Relaxed structures from a DFT study of these cases:
- an N vacancy with added F near the interface of Si3N4 on the polar faces of GaN
- an N vacancy near the interface of Si3N4 on the polar faces of GaN

They can include metastable forms and reference structures, such as a clean host or a free molecule. Learned potentials proposed many of the starting structures, and made any amorphous part.

A periodic cell (FGa75H21N145Si50), relaxed in r2SCAN:
292
Lattice="11.4786 0 0 -0.4415 11.4701 0 -0.2932 -0.2245 23.9293" pbc="T T T"
H 7.204 10.289 0.021
N 10.178 1.215 0.44
N 0.038 6.598 0.555
N 9.189 4.39 0.682
N 1.696 0.416 0.81
N 6.997 1.947 0.768
N 3.854 2.701 0.835
N 0.774 3.546 0.831
N 6.137 4.965 0.773
N 3.062 5.762 0.831
N 2.169 8.839 0.83
N 10.545 9.616 0.775
N 4.31 11.072 0.786
N 8.306 7.341 0.911
N 5.265 8.062 0.888
N 7.419 10.387 1.002
Ga 8.737 2.478 1.27
Ga 9.238 10.953 1.321
Ga 0.414 1.655 1.369
Ga 5.706 3.15 1.424
Ga 10.954 4.845 1.439
Ga 4.747 6.25 1.426
Ga 1.793 7.011 1.379
Ga 10.135 7.826 1.361
Ga 0.844 10.171 1.386
Ga 6.541 0.265 1.467
Ga 3.372 0.886 1.462
Ga 2.594 4.078 1.468
Ga 7.855 5.551 1.471
Ga 3.917 9.318 1.5
Ga 6.998 8.598 1.562
N 0.354 1.729 3.331
N 8.787 2.498 3.268
N 10.963 4.817 3.346
N 1.689 7.075 3.348
N 10.1 7.834 3.31
N 9.214 10.926 3.289
N 6.529 0.19 3.404
N 3.468 0.939 3.401
N 5.652 3.249 3.369
N 2.567 3.994 3.401
N 7.87 5.542 3.38
N 4.806 6.305 3.383
N 3.904 9.353 3.41
N 0.81 10.113 3.352
N 6.996 8.601 3.458
Ga 1.675 0.437 3.992
Ga 10.084 1.226 3.985
Ga 7.01 1.988 3.975
Ga 3.895 2.725 4.029
Ga 0.799 3.497 4.002
Ga 9.204 4.259 3.993
Ga 6.098 5.022 4.024
Ga 3.018 5.797 3.997
Ga -0.058 6.59 4.02
Ga 8.346 7.327 4.025
Ga 2.114 8.85 4.02
Ga 10.524 9.636 3.976
Ga 7.454 10.415 4.01
Ga 5.223 8.073 4.061
Ga 4.337 11.146 4.057
N 10.079 1.219 5.944
N 6.994 1.985 5.936
N 9.202 4.273 5.939
N 10.515 9.639 5.933
N 1.674 0.451 5.958
N 3.889 2.739 5.978
N 0.797 3.509 5.953
N 6.102 5.032 5.963
N 3.01 5.801 5.954
N -0.078 6.577 5.964
N 8.328 7.337 5.962
N 5.215 8.089 5.991
N 2.117 8.865 5.965
N 7.442 10.405 5.958
N 4.33 11.152 5.998
Ga 6.55 0.203 6.59
Ga 3.431 0.96 6.612
Ga 0.362 1.73 6.611
Ga 8.754 2.49 6.58
Ga 5.661 3.244 6.587
Ga 2.56 4.021 6.599
Ga 10.965 4.785 6.596
Ga 7.871 5.549 6.572
Ga 4.771 6.298 6.604
Ga 1.696 7.08 6.598
Ga 10.087 7.87 6.602
Ga 6.99 8.618 6.579
Ga 3.878 9.36 6.606
Ga 0.794 10.141 6.61
Ga 9.205 10.908 6.603
N 8.742 2.505 8.533
N 5.646 3.248 8.542
N 7.856 5.568 8.514
N 1.693 7.087 8.545
N 6.971 8.624 8.527
N 6.532 0.196 8.555
N 3.421 0.965 8.578
N 0.362 1.738 8.584
N 2.554 4.026 8.563
N 10.968 4.795 8.556
N 4.766 6.296 8.556
N 10.08 7.9 8.556
N 3.867 9.349 8.551
N 0.795 10.141 8.583
N 9.198 10.915 8.567
Ga 9.18 4.303 9.131
Ga -0.08 6.605 9.142
Ga 8.308 7.356 9.129
Ga 5.212 8.086 9.148
Ga 4.305 11.133 9.135
Ga 1.66 0.441 9.242
Ga 10.065 1.236 9.183
Ga 6.979 1.987 9.158
Ga 3.877 2.758 9.183
Ga 0.809 3.517 9.236
Ga 6.104 5.028 9.158
Ga 2.994 5.805 9.2
Ga 2.107 8.858 9.22
Ga 7.431 10.393 9.169
Ga 10.523 9.675 9.271
N 10.042 1.264 11.129
N 6.979 1.975 11.127
N 9.161 4.346 11.069
N 6.108 5.001 11.122
N -0.094 6.643 11.073
N 8.303 7.382 11.057
N 5.214 8.059 11.101
N 7.418 10.394 11.145
N 4.26 11.087 11.095
N 3.875 2.757 11.162
N 2.987 5.807 11.157
N 2.11 8.832 11.195
N 1.66 0.424 11.257
N 0.803 3.536 11.25
N 10.526 9.74 11.314
Ga 6.474 0.168 11.63
Ga 10.925 4.872 11.637
Ga 3.44 0.952 11.669
Ga 8.745 2.567 11.7
Ga 5.657 3.226 11.735
Ga 7.837 5.63 11.722
Ga 4.772 6.268 11.722
Ga 10.049 7.91 11.728
Ga 6.965 8.604 11.712
Ga 3.888 9.286 11.747
Ga 0.318 1.725 11.845
Ga 1.646 7.046 11.811
Ga 9.121 11.012 11.833
Ga 2.581 4.056 11.902
Ga 0.879 10.099 12.006
H 0.181 1.546 13.398
N 6.131 0.067 13.478
H 3.834 1.185 13.501
N 8.867 2.943 13.581
N 10.729 5.198 13.586
N 4.994 6.132 13.642
N 9.941 7.829 13.643
N 6.928 8.332 13.633
N 8.025 5.79 13.661
N 5.544 3.097 13.824
N 2.975 4.254 13.782
N 1.368 7.074 13.759
N 3.985 8.676 13.797
N 9.024 0.044 13.866
H -0.06 4.542 13.975
N 1.5 9.748 14.02
H 6.529 3.222 14.08
Si 9.086 4.574 14.09
Si -0.274 6.833 14.233
Si 8.34 7.436 14.167
Si 5.437 7.653 14.24
H 4.161 9.61 14.195
Si 5.174 1.255 14.291
Si 4.584 4.634 14.322
H 0.422 2.668 14.385
H 9.291 10.992 14.434
Si 2.323 8.297 14.5
Si 6.968 11.184 14.52
Si 8.866 1.693 14.731
N 0.555 3.381 15.117
Si 2.176 3.878 15.219
Si 0.813 10.454 15.336
N 7.326 1.327 15.405
N 1.566 0.647 15.591
N 10.576 10.674 15.681
N 4.73 0.521 15.847
N 3.309 2.678 15.82
N 9.193 4.322 15.764
N 10.136 1.836 15.9
N 8.38 7.874 15.88
N -0.411 6.798 15.999
N 5.577 7.831 15.958
N 6.746 10.375 15.98
Si 10.616 3.451 16.136
N 4.755 4.757 16.071
Si -0.068 0.808 16.28
Si 3.073 1.094 16.278
N 2.709 7.998 16.27
H 9.065 5.12 16.37
N 1.992 5.209 16.378
Si 6.975 8.745 16.453
Si 6.446 0.52 16.676
Si 4.529 3.242 16.884
Si 9.736 7.593 16.875
Si 4.257 7.947 16.997
N 1.04 9.752 16.969
Si 0.504 5.694 17.051
Si 3.497 5.32 17.19
Si -0.564 10.217 17.309
N 5.771 2.186 17.581
N -0.364 4.2 17.57
H 6.607 2.775 17.673
Si 1.661 8.395 17.704
H 6.89 6.049 17.832
F 4.387 9.334 17.795
N 2.715 1.267 17.939
N -0.159 0.339 18.009
N 10.151 8.919 17.981
N 9.465 6.42 18.079
N 4.05 6.636 18.114
N 3.567 3.915 18.165
N 7.099 8.832 18.167
N 7.124 0.311 18.302
H 2.316 0.465 18.405
N 0.752 6.907 18.4
Si 7.995 6.006 18.806
Si 2.736 2.659 18.932
Si 7.445 10.382 18.921
Si 10.135 3.926 19.031
N 9.723 2.259 19.158
Si 5.977 1.223 19.262
H 8.714 2.223 19.253
Si 10.673 6.601 19.297
N 8.424 4.45 19.375
N 2.064 8.74 19.427
Si 10.409 0.712 19.451
N 9.034 10.692 19.577
Si 6.553 8.148 19.709
Si 10.126 9.314 19.715
Si 4.335 6.265 19.825
N -0.37 5.08 19.943
N 5.043 -0.107 19.958
N 1.361 2.996 19.951
N 3.898 2.251 20.107
N 5.468 4.901 20.147
N 7.561 6.886 20.233
Si 1.699 7.242 20.216
N 6.456 2.518 20.327
N 2.616 5.811 20.327
N 9.998 7.755 20.334
N 4.941 7.909 20.261
N 6.685 9.763 20.339
N 2.192 0.299 20.497
Si 7.156 4.09 20.466
Si 1.192 4.611 20.625
Si 1.742 10.05 20.603
N 0.004 9.883 20.658
Si 3.827 0.697 20.81
Si 4.932 3.367 20.753
Si 4.833 9.71 20.832
Si 1.174 1.574 21.064
H -0.343 10.73 21.138
N 11.043 0.917 21.154
Si 8.764 7.352 21.475
H 0.242 8.241 21.639
N 0.758 7.358 21.696
N 3.179 9.861 21.663
Si 7.312 10.087 21.941
N 8.387 0.283 22.153
N 7.378 4.314 22.186
N 0.777 4.792 22.304
N 9.585 5.985 22.334
N 8.28 8.742 22.293
N 4.543 3.621 22.398
N 5.564 10.116 22.42
N 4.125 0.918 22.472
Si 9.842 1.233 22.539
N 1.719 2.29 22.527
N 10.139 3.016 22.503
H 7.615 0.79 22.61
H 5.495 6.097 22.556
Si -0.152 6.189 22.71
Si 8.988 4.369 22.856
Si 0.4 3.318 23.05
Si 5.797 4.711 22.972
Si 4.086 10.807 22.986
Si 3.461 2.385 23.055
H 1.933 8.607 23.738
H 10.179 9.378 23.683
H 7.955 7.262 23.831
H 5.006 7.887 23.797

A periodic cell (FGa75H21N145Si50), relaxed in r2SCAN:
292
Lattice="11.4786 0 0 -0.4415 11.4701 0 -0.2932 -0.2245 23.9293" pbc="T T T"
H 7.198 10.303 0.038
N 10.17 1.212 0.461
N 0.033 6.594 0.549
N 9.184 4.378 0.692
N 1.692 0.416 0.839
N 6.999 1.946 0.8
N 3.847 2.7 0.84
N 0.77 3.541 0.835
N 6.134 4.965 0.766
N 2.169 8.838 0.829
N 10.543 9.614 0.78
N 4.313 11.072 0.806
N 3.058 5.761 0.859
N 8.306 7.337 0.925
N 5.266 8.062 0.894
N 7.419 10.39 1.02
Ga 8.744 2.48 1.258
Ga 10.137 7.818 1.342
Ga 9.236 10.952 1.314
Ga 0.409 1.66 1.365
Ga 5.697 3.155 1.407
Ga 10.954 4.848 1.418
Ga 4.753 6.246 1.409
Ga 1.783 7.011 1.361
Ga 0.843 10.166 1.38
Ga 6.534 0.261 1.468
Ga 3.377 0.888 1.454
Ga 2.587 4.07 1.458
Ga 7.849 5.545 1.456
Ga 3.916 9.318 1.497
Ga 7.001 8.598 1.556
N 0.355 1.732 3.337
N 8.794 2.495 3.272
N 10.965 4.82 3.337
N 1.687 7.08 3.346
N 10.104 7.835 3.306
N 9.219 10.927 3.294
N 6.531 0.189 3.413
N 3.47 0.941 3.404
N 5.653 3.252 3.366
N 2.566 3.995 3.402
N 7.872 5.541 3.375
N 4.811 6.308 3.378
N 3.904 9.353 3.413
N 0.812 10.114 3.355
N 7 8.602 3.46
Ga 1.678 0.44 3.982
Ga 10.089 1.227 3.986
Ga 7.01 1.992 3.96
Ga 3.897 2.729 4.02
Ga 0.8 3.501 3.994
Ga 9.207 4.261 3.978
Ga 6.099 5.024 4.013
Ga 3.02 5.8 3.975
Ga -0.056 6.591 4.011
Ga 8.349 7.325 4.01
Ga 2.114 8.851 4.015
Ga 10.528 9.636 3.968
Ga 7.456 10.416 4.003
Ga 5.226 8.073 4.05
Ga 4.338 11.148 4.051
N 10.086 1.223 5.948
N 6.999 1.99 5.927
N 0.797 3.511 5.949
N 9.205 4.277 5.927
N 3.011 5.808 5.939
N 10.521 9.644 5.928
N 1.676 0.456 5.953
N 3.891 2.746 5.97
N 6.107 5.037 5.954
N -0.078 6.581 5.959
N 8.335 7.342 5.95
N 5.219 8.094 5.981
N 2.117 8.873 5.963
N 7.45 10.41 5.953
N 4.333 11.157 5.994
Ga 6.553 0.207 6.581
Ga 3.434 0.968 6.603
Ga 0.371 1.733 6.617
Ga 8.758 2.496 6.573
Ga 5.664 3.251 6.577
Ga 2.563 4.029 6.587
Ga 10.966 4.788 6.588
Ga 7.875 5.554 6.562
Ga 4.773 6.302 6.59
Ga 1.699 7.084 6.589
Ga 10.091 7.878 6.596
Ga 6.995 8.62 6.566
Ga 3.883 9.365 6.596
Ga 0.798 10.15 6.612
Ga 9.213 10.912 6.599
N 6.54 0.199 8.541
N 8.751 2.509 8.521
N 5.652 3.258 8.526
N 2.556 4.036 8.543
N 10.969 4.795 8.54
N 7.866 5.575 8.5
N 4.771 6.302 8.535
N 1.695 7.094 8.532
N 10.087 7.914 8.546
N 6.982 8.627 8.508
N 3.875 9.354 8.533
N 3.428 0.978 8.557
N 0.377 1.739 8.591
N 0.802 10.157 8.583
N 9.212 10.921 8.557
Ga 6.984 1.996 9.146
Ga 9.183 4.307 9.134
Ga -0.081 6.607 9.131
Ga 8.316 7.362 9.128
Ga 5.22 8.091 9.137
Ga 4.302 11.143 9.125
Ga 10.072 1.242 9.185
Ga 3.879 2.77 9.178
Ga 0.816 3.529 9.236
Ga 6.11 5.04 9.152
Ga 3.001 5.814 9.192
Ga 2.116 8.867 9.213
Ga 7.444 10.394 9.155
Ga 1.689 0.451 9.269
Ga 10.533 9.685 9.279
N -0.107 6.643 11.047
N 8.313 7.392 11.047
N 10.048 1.272 11.125
N 6.975 1.986 11.1
N 3.872 2.788 11.128
N 9.159 4.346 11.064
N 6.112 5.025 11.103
N 2.992 5.826 11.137
N 5.228 8.069 11.075
N 7.441 10.392 11.115
N 4.26 11.1 11.055
N 0.806 3.551 11.234
N 2.12 8.845 11.166
N 1.705 0.442 11.264
N 10.539 9.753 11.312
Ga 6.484 0.162 11.585
Ga 8.74 2.569 11.708
Ga 5.65 3.249 11.713
Ga 10.922 4.878 11.657
Ga 7.842 5.644 11.733
Ga 4.774 6.287 11.736
Ga 10.058 7.913 11.746
Ga 6.973 8.607 11.717
Ga 3.907 9.301 11.734
Ga 3.495 0.987 11.759
Ga 0.337 1.734 11.845
Ga 1.632 7.056 11.781
Ga 9.124 11.024 11.844
Ga 2.584 4.079 11.91
Ga 0.906 10.111 12.015
H 3.921 1.197 13.339
N 6.176 0.02 13.404
H 0.185 1.539 13.379
N 8.812 2.94 13.586
N 10.705 5.191 13.584
N 9.938 7.829 13.645
N 6.934 8.351 13.633
N 8.013 5.801 13.661
N 4.983 6.157 13.651
N 1.324 7.096 13.684
N 3.996 8.719 13.709
N 5.569 3.157 13.758
N 2.936 4.303 13.783
N 9.032 0.029 13.878
N 1.499 9.783 13.948
H 6.542 3.379 14.003
H -0.1 4.528 14.004
Si 9.064 4.575 14.104
H 4.132 9.644 14.144
Si 8.342 7.449 14.195
Si 5.422 7.691 14.249
Si 5.463 1.324 14.318
Si 4.555 4.651 14.335
Si -0.281 6.827 14.26
H 0.401 2.663 14.424
Si 2.32 8.289 14.423
H 9.299 10.989 14.45
Si 6.968 11.112 14.496
Si 8.779 1.692 14.751
N 0.498 3.41 15.118
Si 2.12 3.925 15.235
N 7.15 1.298 15.328
Si 0.859 10.529 15.282
N 1.472 0.746 15.492
N 4.628 0.606 15.628
N 10.641 10.589 15.732
N 3.228 2.737 15.813
N 9.153 4.308 15.77
N 10.066 1.809 15.917
N 8.405 7.881 15.901
N -0.412 6.776 16.018
N 5.576 7.87 15.967
N 6.778 10.356 15.967
N 4.765 4.706 16.073
N 2.739 7.979 16.063
Si 3.01 1.136 16.163
Si 10.58 3.442 16.168
Si -0.134 0.76 16.299
H 9.031 5.104 16.386
N 1.971 5.223 16.42
Si 6.991 8.732 16.475
Si 6.224 0.288 16.745
Si 4.489 3.175 16.89
Si 9.777 7.593 16.913
N 1.297 9.959 16.93
Si 4.217 7.929 17.001
Si 3.497 5.27 17.204
Si 0.504 5.732 17.153
Si -0.353 10.172 17.352
H 6.582 2.547 17.537
F 4.745 10.743 17.539
N 5.691 2.043 17.591
N 11.06 4.182 17.603
Si 2.425 8.949 17.65
H 6.81 6.062 17.833
N 2.749 1.249 17.875
N -0.135 0.302 18.028
N 10.323 8.886 18
N 9.398 6.417 18.089
N 4.096 6.558 18.093
N 3.563 3.867 18.176
N 7.089 8.849 18.179
H 2.452 0.408 18.346
N 7.292 0.371 18.337
N 0.623 6.705 18.597
H 8.749 2.029 18.765
Si 7.928 5.981 18.789
Si 2.702 2.617 18.917
Si 7.486 10.391 18.957
Si 10.062 3.845 19.053
N 9.67 2.174 19.176
Si 6.07 1.168 19.28
N 8.342 4.402 19.32
Si 10.575 6.471 19.365
N 2.032 8.779 19.432
Si 10.407 0.656 19.466
N 9.078 10.618 19.618
Si 6.528 8.141 19.702
Si 10.178 9.252 19.725
Si 4.279 6.252 19.816
N 1.304 2.957 19.925
N 5.085 -0.095 20.038
Si 1.593 7.2 20.01
N 10.936 4.933 20.069
N 3.785 2.259 20.179
N 5.43 4.893 20.177
N 7.509 6.857 20.239
N 4.907 7.926 20.232
N 6.388 2.502 20.341
N 2.574 5.795 20.283
N 9.938 7.712 20.347
Si 7.11 4.057 20.448
N 6.692 9.744 20.359
N 2.192 0.261 20.506
Si 1.133 4.581 20.598
Si 4.875 3.357 20.744
N -0.003 9.836 20.748
Si 1.733 10.008 20.657
Si 3.823 0.695 20.826
Si 4.831 9.702 20.852
Si 1.175 1.551 21.053
N 11.037 0.904 21.175
H -0.371 10.669 21.222
Si 8.714 7.328 21.481
N 0.725 7.307 21.62
H 0.212 8.19 21.592
N 3.184 9.847 21.714
Si 7.305 10.05 21.958
N 8.392 0.249 22.179
N 7.367 4.286 22.181
N 0.778 4.773 22.311
N 4.528 3.615 22.413
N 9.554 5.974 22.37
N 8.239 8.693 22.353
N 4.111 0.907 22.502
Si 9.832 1.227 22.518
N 1.702 2.268 22.535
N 10.125 2.997 22.532
N 5.57 10.093 22.459
H 7.61 0.764 22.603
H 5.497 6.102 22.567
Si -0.158 6.179 22.661
Si 8.974 4.357 22.846
Si 5.788 4.704 22.947
Si 3.447 2.38 23.046
Si 0.392 3.306 23.041
Si 4.087 10.798 22.991
H 1.937 8.609 23.737
H 10.175 9.371 23.688
H 7.96 7.281 23.844
H 5.011 7.9 23.804

A periodic cell (FGa75H21N145Si50, charge +1, net moment 1 μB), relaxed in r2SCAN:
292
Lattice="11.4786 0 0 -0.4415 11.4701 0 -0.2932 -0.2245 23.9293" pbc="T T T"
H 7.212 10.303 0.032
N 10.18 1.219 0.459
N 0.041 6.595 0.559
N 9.197 4.385 0.69
N 1.701 0.42 0.83
N 7.009 1.948 0.793
N 3.862 2.705 0.838
N 0.781 3.546 0.835
N 6.145 4.968 0.768
N 3.066 5.764 0.849
N 2.176 8.841 0.835
N 10.552 9.618 0.783
N 4.321 11.072 0.796
N 8.316 7.341 0.92
N 5.274 8.064 0.894
N 7.429 10.391 1.015
Ga 8.75 2.483 1.264
Ga 9.245 10.955 1.32
Ga 0.422 1.662 1.37
Ga 5.71 3.157 1.414
Ga 10.964 4.846 1.431
Ga 4.758 6.249 1.413
Ga 1.796 7.014 1.374
Ga 10.143 7.827 1.355
Ga 0.852 10.172 1.385
Ga 6.544 0.263 1.467
Ga 3.385 0.89 1.453
Ga 2.601 4.074 1.463
Ga 7.859 5.549 1.462
Ga 3.925 9.32 1.5
Ga 7.009 8.6 1.559
N 0.362 1.734 3.338
N 8.8 2.498 3.272
N 10.972 4.822 3.344
N 10.11 7.838 3.312
N 9.225 10.929 3.296
N 6.537 0.191 3.41
N 3.476 0.942 3.402
N 5.66 3.254 3.368
N 2.573 3.998 3.404
N 7.88 5.543 3.378
N 4.815 6.309 3.379
N 1.694 7.08 3.351
N 3.91 9.355 3.414
N 0.818 10.117 3.357
N 7.006 8.604 3.46
Ga 1.684 0.442 3.987
Ga 10.096 1.229 3.989
Ga 7.016 1.992 3.963
Ga 3.903 2.73 4.022
Ga 0.807 3.502 4
Ga 9.213 4.263 3.984
Ga 6.105 5.027 4.016
Ga 3.026 5.801 3.985
Ga -0.05 6.594 4.019
Ga 8.354 7.328 4.018
Ga 2.12 8.854 4.02
Ga 10.535 9.639 3.974
Ga 7.461 10.418 4.005
Ga 5.231 8.075 4.053
Ga 4.343 11.15 4.053
N 10.09 1.224 5.949
N 7.003 1.989 5.928
N 9.209 4.278 5.932
N 3.014 5.809 5.946
N 10.525 9.645 5.934
N 1.679 0.455 5.956
N 3.894 2.746 5.971
N 0.801 3.512 5.953
N 6.109 5.039 5.956
N -0.074 6.582 5.965
N 8.338 7.343 5.956
N 5.22 8.095 5.984
N 2.12 8.873 5.966
N 7.452 10.41 5.955
N 4.335 11.157 5.995
Ga 6.555 0.207 6.582
Ga 3.436 0.967 6.604
Ga 0.374 1.733 6.618
Ga 8.761 2.495 6.574
Ga 5.667 3.251 6.576
Ga 2.567 4.029 6.591
Ga 10.971 4.79 6.593
Ga 7.878 5.555 6.563
Ga 4.776 6.304 6.595
Ga 1.702 7.087 6.596
Ga 10.095 7.878 6.602
Ga 6.996 8.621 6.569
Ga 3.885 9.365 6.6
Ga 0.802 10.15 6.617
Ga 9.215 10.913 6.6
N 6.538 0.198 8.543
N 8.752 2.508 8.523
N 5.653 3.256 8.525
N 2.556 4.036 8.548
N 10.972 4.799 8.549
N 7.866 5.574 8.502
N 4.77 6.303 8.542
N 1.696 7.097 8.541
N 6.977 8.626 8.513
N 3.871 9.353 8.54
N 3.426 0.976 8.56
N 0.377 1.737 8.594
N 10.089 7.912 8.555
N 0.803 10.155 8.592
N 9.211 10.92 8.56
Ga 6.983 1.994 9.144
Ga 9.184 4.306 9.13
Ga 6.109 5.037 9.146
Ga -0.075 6.61 9.143
Ga 8.314 7.362 9.124
Ga 5.215 8.092 9.143
Ga 4.3 11.141 9.125
Ga 10.072 1.242 9.186
Ga 3.88 2.767 9.173
Ga 0.816 3.525 9.234
Ga 2.998 5.814 9.195
Ga 2.116 8.866 9.226
Ga 7.442 10.394 9.153
Ga 1.689 0.449 9.27
Ga 10.532 9.687 9.279
N 8.308 7.392 11.045
N 10.045 1.271 11.128
N 6.973 1.981 11.101
N 3.872 2.781 11.125
N 9.16 4.345 11.062
N 6.109 5.02 11.099
N 2.985 5.822 11.143
N -0.094 6.648 11.069
N 5.212 8.07 11.09
N 7.435 10.389 11.113
N 4.252 11.096 11.059
N 0.802 3.544 11.236
N 2.115 8.844 11.194
N 1.702 0.438 11.275
N 10.533 9.756 11.318
Ga 6.478 0.159 11.581
Ga 10.922 4.876 11.647
Ga 8.736 2.569 11.703
Ga 5.65 3.244 11.709
Ga 7.838 5.64 11.715
Ga 4.77 6.278 11.728
Ga 10.051 7.916 11.735
Ga 6.964 8.607 11.711
Ga 3.492 0.985 11.751
Ga 0.332 1.729 11.845
Ga 1.646 7.055 11.817
Ga 3.899 9.304 11.753
Ga 9.114 11.024 11.843
Ga 2.582 4.068 11.894
Ga 0.894 10.11 12.02
H 3.923 1.2 13.344
N 6.145 -0.008 13.397
H 0.187 1.526 13.385
N 8.796 2.944 13.584
N 10.705 5.195 13.581
N 8.006 5.798 13.643
N 4.967 6.134 13.642
N 9.93 7.833 13.639
N 6.915 8.338 13.625
N 1.353 7.087 13.75
N 5.559 3.141 13.76
N 2.935 4.267 13.767
N 3.974 8.701 13.784
N 9.001 0.034 13.867
H 6.533 3.355 14.008
H -0.098 4.533 13.99
N 1.462 9.762 14
Si 9.053 4.576 14.09
Si -0.286 6.833 14.239
Si 8.327 7.44 14.169
Si 5.416 7.656 14.248
H 4.15 9.632 14.194
Si 5.433 1.3 14.305
Si 4.548 4.628 14.323
H 0.369 2.657 14.388
Si 2.314 8.312 14.498
H 9.277 11.008 14.451
Si 6.944 11.102 14.485
Si 8.745 1.685 14.737
N 0.49 3.379 15.109
Si 2.119 3.882 15.206
N 7.122 1.279 15.318
Si 0.758 10.462 15.322
N 4.618 0.564 15.629
N 1.467 0.663 15.559
N 10.52 10.648 15.689
N 3.211 2.697 15.812
N 9.145 4.33 15.761
N 10.032 1.828 15.908
N 8.372 7.856 15.88
N 6.732 10.324 15.944
N -0.424 6.794 15.997
N 5.565 7.797 15.961
Si 10.559 3.444 16.141
N 4.743 4.69 16.068
Si 3.013 1.093 16.178
Si -0.156 0.794 16.282
N 2.717 8.01 16.253
H 9.022 5.13 16.368
N 1.971 5.213 16.364
Si 6.957 8.709 16.462
Si 6.174 0.234 16.731
Si 4.466 3.164 16.887
Si 9.728 7.588 16.882
N 1.025 9.753 16.947
Si 0.492 5.691 17.056
Si 4.266 7.947 17.069
Si 3.483 5.267 17.184
Si -0.579 10.203 17.315
H 6.568 2.506 17.465
F 4.702 10.679 17.538
N 5.664 2.039 17.586
N 11.081 4.197 17.566
Si 1.699 8.418 17.691
H 6.881 6.049 17.839
N 2.76 1.224 17.889
N -0.202 0.325 18.007
N 10.151 8.904 17.996
N 9.456 6.415 18.082
N 4.031 6.56 18.112
N 3.53 3.87 18.164
N 7.093 8.847 18.166
N 7.271 0.359 18.299
H 2.511 0.374 18.372
N 0.753 6.909 18.408
H 8.775 2.145 18.842
Si 7.987 5.997 18.811
Si 2.704 2.605 18.918
Si 7.476 10.397 18.937
Si 10.132 3.911 19.052
N 9.722 2.243 19.202
Si 6.075 1.182 19.251
Si 10.667 6.594 19.295
N 8.422 4.441 19.373
N 2.08 8.74 19.426
Si 10.401 0.696 19.476
N 9.059 10.661 19.632
Si 6.545 8.148 19.693
Si 10.147 9.298 19.734
Si 4.327 6.247 19.814
N 1.31 2.966 19.932
N -0.373 5.074 19.946
N 5.102 -0.077 20.026
N 3.808 2.278 20.169
N 5.465 4.899 20.156
N 7.557 6.889 20.233
Si 1.697 7.227 20.192
N 4.93 7.912 20.232
N 6.423 2.513 20.316
N 2.606 5.79 20.329
N 10.002 7.74 20.347
N 6.698 9.751 20.348
N 2.214 0.286 20.5
Si 7.154 4.059 20.455
Si 1.192 4.591 20.613
Si 1.765 10.041 20.612
Si 4.909 3.364 20.734
N 0.028 9.863 20.679
Si 3.848 0.715 20.821
Si 4.852 9.72 20.836
Si 1.187 1.561 21.063
N 11.053 0.905 21.18
H -0.323 10.707 21.157
Si 8.758 7.342 21.473
H 0.255 8.235 21.638
N 0.766 7.348 21.692
N 3.197 9.849 21.679
Si 7.324 10.065 21.947
N 8.4 0.263 22.177
N 7.386 4.293 22.183
N 0.78 4.782 22.303
N 9.586 5.974 22.343
N 8.286 8.719 22.323
N 4.555 3.618 22.402
N 5.582 10.096 22.445
N 4.127 0.911 22.496
Si 9.842 1.231 22.531
N 1.723 2.284 22.533
N 10.144 3.007 22.519
H 7.62 0.772 22.616
H 5.517 6.101 22.56
Si -0.147 6.18 22.694
Si 8.992 4.361 22.85
Si 3.47 2.387 23.048
Si 0.408 3.312 23.046
Si 5.807 4.706 22.956
Si 4.101 10.8 22.986
H 1.943 8.61 23.743
H 10.178 9.376 23.692
H 7.97 7.275 23.839
H 5.018 7.9 23.804
